r²SCAN ΔSCF on r²SCAN+rVV10 geometries gives a surface Ta atom (bonded to 10 Ta, and to Cl of the adsorbate; 0.1 Å above the adsorbate-free surface's top heavy atom; one of 4 alike) beside reacted BCl3 (split into BCl (on Ta) and 2 × Cl (on Ta)) on bare Ta(110) surface (coverage 0.81 per nm²) (remark: its lab check passed, but had no case like this; other products may be lower) a core-level Ta 4f7/2 binding energy (from the Fermi level, calibrated to one measured line) of 22.06 eV, a core-level Ta 4f7/2 binding-energy shift (relative to the substrate's own line) of 0.50 eV, an initial-state part of the Ta 4f7/2 shift (relative to the substrate's own line) of 0.60 eV and a final-state (screening) part of the Ta 4f7/2 shift (relative to the substrate's own line) of -0.10 eV.

RPBE//r²SCAN+rVV10 predicts that the reaction Hf* + en(g) → Hf(en)* (en = ethylenediamine) at a top Hf atom (originally bonded to 6 F; already out on the surface, 6.3 Å from its lattice site) on m-HfO2(-111) fluorinated to 18.3 F per nm² (in a rebuilt form of the surface, 1.31 nm² cell) (remark: not checked against measurements; includes a rearrangement of the surface; the surface has many rebuilt forms, and lower ones may exist; the surface is metastable, as it has a lower form) has a reaction energy of the ligand's uptake of -1.13 eV.

ωB97M-V/SMD//B3LYP-D4 gives the first transition state in the aqueous cleavage of the Zr-N bond of ZrF3-NHZr(OH)3 (a cluster model of the oxidised surface of a nitride of Zr) by H2O2 (keeping its O-O bond) (3 further explicit waters, etchant at 1 mol/L, a path on which the metal first binds the new group; at this point: Zr-O forms) a Zr-N Wiberg bond order (bond to the leaving group) of 0.56 and a Zr-O Wiberg bond order (forming bond) of 0.07.

DFT-HSE06 gives the H interstitial near the SiO2/Si(001) interface (model 3) (1.3 Å into the amorphous SiO2 from interface 1, bonded to 1 Si at charge +1, bonded to 1 Si at charge -1, Fermi level at the VBM of Si, against H2 molecules) (remark: one site in one model; not checked against measurements) a formation energy (charge +1) of -0.43 eV.

DFT-r2SCAN predicts that Cr on Si's site in Ni2Si (Pnma) (remark: not checked against measurements) has a solution energy (against bulk Cr and bulk Si) of 2.02 eV.

rev-vdW-DF2//r²SCAN+rVV10 gives the reaction SiH4(g) → SiH3* + H* (dissociative adsorption) at the two atoms of one dimer (bare As and bare As) on clean c(4×4)β-reconstructed AlAs(001) surface (the dimer is the middle one of its block, 1.28 nm² cell) (remark: r2SCAN+rVV10 missed its lab check on barriers) an activation barrier (from the adsorbed state) of 1.54 eV, a transition-state energy (relative to the separated reactants) of 1.34 eV and an overall barrier (largest rise from any state to a later one) of 1.54 eV.

DFT-r2SCAN predicts that a Cl_P center in GaP (net spin 0 μB at charge +2 and 1 μB at charge +1) (remark: one charge is never the lowest (negative U); such energies were too low in their lab check) has a vertical emission energy if radiative (electron capture at charge +2) of 0.50 eV, a vertical photoionization energy (electron release from charge +1) of 0.60 eV, a vertical emission energy if radiative (hole capture at charge +1) of 1.25 eV and a vertical photoionization energy (hole release from charge +2) of 1.35 eV.

r²SCAN molecular dynamics gives a lattice Sb atom given an initial recoil energy in GaSb (F-43m) (bonded to 4 Ga, 144-atom cell at 0 K, kicked along [0.75 0.4 1], 54° from pointing at a bonded neighbour, on a line that passes 1.4 Å from the Sb atom 4.1 Å ahead) (remark: not checked against measurements; from the kinematics of one head-on collision with a free atom) a minimum Xe ion energy to give the threshold recoil (for any lasting damage) of 12.5 eV and a minimum electron energy to give the threshold recoil (for any lasting damage) of 474 keV.